First-principles data

1. tetragonal Ag2ZnSiTe4 (I-42m), temperature: 300: r2SCAN c-axis κ_lat at room temperature from first-principles Boltzmann transport (r²SCAN) 1.08 W m-1 K-1